First-principles data

Compound & Space group & System & Functional & Remark & Conduction band minimum below the vacuum level [eV] \\
\hline
Bi$_2$SbGaTe$_6$ & Cm & 2D slab, 1 layer & DFT-LDA & doubtful & 5.07 \\
Bi$_2$Sb$_2$SeTe$_5$ & - & neutral V$_{Te}$ (next to 2 Bi and 1 Sb) in a sheet, 20-atom cell & DFT (PBEsol) & doubtful & 4.42 \\
Bi$_2$Ba$_2$O$_2$Se$_3$(010) surface & C2/m & 4.2 Å film & DFT (PBE) & - & 2.39 \\
Zr$_2$HfSe$_6$ & R$\bar{3}$ & 2D slab, 1 layer & PBE+D3(BJ) & - & 5.09 \\